Computed values

With transition-state theory on r2SCAN+rVV10, we obtain for the reaction O-H* + Hf(NMe2)4 → O-Hf(NMe2)3* + HNMe2 (Hf(NMe2)4 = tetrakis(dimethylamido)hafnium) at a full inhibitor layer of (dimethylamino)trimethylsilane (bound by SiMe3(NMe2) + H* → SiC3H9* + C2H7N; 2.7 per nm²), less one molecule per cell, on amorphous Al2O3 film surface with an areal OH density of 7.2/nm² (1.11 nm² periodic slab, gas held at 10 Pa) (remark: not checked against measurements; one patch of a glass that a learned potential made; the slab has a lower form; with estimated vibrations) a log10 of the net rate per site in s⁻¹, ignoring competing reactions (150 °C) of 2.0, a log10 of the net rate per site in s⁻¹, ignoring competing reactions (250 °C) of 0.3 and a log10 of the net rate per site in s⁻¹, ignoring competing reactions (350 °C) of -0.8.